{"compound": "α-cristobalite SiO2(101) with 4.9 single silanols per nm²", "system": "band of the wag of CH2 bonded to C and Ru (the higher in wavenumber of 2 such; one mode per cell) at the reacting site after the step O-H* + Ru(EtCp)(dmpd) → O-Ru(dmpd)* + EtCpH (dmpd = 2,4-dimethylpentadienyl), 1.6 nm² cell", "method": "PBEsol", "remark": "such values missed their lab check in r2SCAN+rVV10; the product may have lower forms", "harmonic frequency [cm-1]": 1023}